GGA-PBEsol run on Nb2VMo [Fm-3m], (110) surface, 6.7 Å film finished: surface energy = 2.66 J/m²
r2SCAN+SOC run on HgZnSe2 [I-42d], (110) surface, 4.2 Å film (remark: doubtful: it includes the strain energy of another functional's geometry) finished: surface energy = 0.24 J/m²
GGA-PBEsol run on monoclinic V₆C₅ [No. 12], (110) face, 8.4 Å slab finished: surface energy = 3.26 J/m²
r2SCAN+SOC run on ordered In₀.₄Al₀.₆P₀.₄As₀.₆ [No. 5], (100) face, 9.1 Å slab (remark: doubtful: it includes the strain energy of another functional's geometry) finished: surface energy = 1.09 J/m²
HSE run on BaMg₂Bi₂ [No. 139], (101) face, 4.4 Å slab finished: surface energy = 0.44 J/m²
GGA-PBEsol run on Ti₄Fe [No. 87], (100) face, 7.1 Å slab finished: surface energy = 2.43 J/m²
SevenNet-0 (machine-learned potential) run on V₃Fe₂ [No. 123], (110) face, 8.1 Å slab finished: surface energy = 2.06 J/m²
r²SCAN run on KNO2 [P21/c], (010) surface, 4.8 Å film finished: surface energy = 0.24 J/m²